DFT results

crystal & theory & result \\
\hline
BaGeO$_{3}$(001)/Te(10$\bar{1}$0) heterojunction & r²SCAN+rVV10 with HSE06 band edges & valence-band offset (BaGeO$_{3}$ minus Te) -3.05 eV; conduction-band offset (BaGeO$_{3}$ minus Te) 2.05 eV \\
Mg$_{2}$Si(110)/BaHCl(001) interface & r²SCAN+rVV10 & work of interfacial separation 0.626 J m⁻²; shortest nearest-neighbour distance across the interface 2.59 Å; interface dipole Δ 1.18 eV \\